MgVRh2 (Fm-3m); r2SCAN meta-GGA; bulk modulus: 184 GPa
ordered Cs0.5Li0.5O4Br0.5Cl0.5 (R3m); HSE06 hybrid DFT; calculated smallest direct gap: 4.766 eV; median energy of the optical transitions: 13.62 eV
Ni3PdPt4Sn4 (Cm); SOGGA (remark: doubtful: it includes the strain energy of another functional's geometry); formation energy: -0.3 eV per atom
CrPd2Ag (P4/mmm), P = 8 GPa; DFT (PBEsol); change in volume: -4.296 %
Ta3Hf2W3 (Immm); r2SCAN+SOC; density of states within about 0.2 eV of the Fermi level: 0.959 states/eV per atom
KAg3HgC6N6 (P312); evGW0@r2SCAN; calculated smallest direct gap: 5.131 eV
KBa2O6Br (R-3), in the KBa2O6I lattice; HSE06 hybrid DFT; calculated smallest direct gap: 3.474 eV; median energy of the optical transitions: 10.82 eV
ordered In0.625Ga0.375Bi (C2/m); HSE12s; calculated band gap: 0.0 eV
CsLuTe2 (P6_3/mmc); DFT (PBEsol); lowest optical phonon at the zone centre (negative if imaginary): 26.10 cm⁻¹; mean electronic relative permittivity: 7.045; long-wavelength refractive index (mean over directions): 2.654
Hf2SnV2S10 (P-3m1); DFT-LDA (remark: doubtful: it includes the strain energy of another functional's geometry); formation energy: -1.1 eV per atom
Mg2LaTaO6 (R3); TASK; calculated smallest direct gap: 5.439 eV
WAlCu (I4mm); RPA@r2SCAN; formation energy: 0.1 eV per atom
Y7LuC3N (R3m), P = 3 GPa; r2SCAN meta-GGA; lattice constant a: 7.070 Å; lattice constant c: 17.75 Å; density: 5.493 g/cm³; mean distance to the nearest neighbour: 2.425 Å; shortest distance from C to its first shell of neighbours: 2.397 Å; longest distance from C to its first shell of neighbours: 2.465 Å
SrGaBi2 (P4/mmm); r2SCAN meta-GGA; formation energy: -0.4 eV per atom
CoNiPt2 (Pmmm), 50% unlike-species pairs, Pmmm ordering; PBEsol+DMFT; largest lasting moment of a d shell in the paramagnet: 1.237 μB; largest instantaneous moment of a d shell: 1.772 μB; mass enhancement of the quasiparticles: 2.330
ordered Cd0.75Zn0.25Te (P-43m); PET-MAD-S 1.6 (machine-learned potential); volume: 33 Å³ per atom